Pb2ZrTiO6 (P4/mmm) by r2SCAN meta-GGA => aggregate shear-wave velocity VS 3.381 km s⁻¹, Debye temperature (elastic) 473.7 K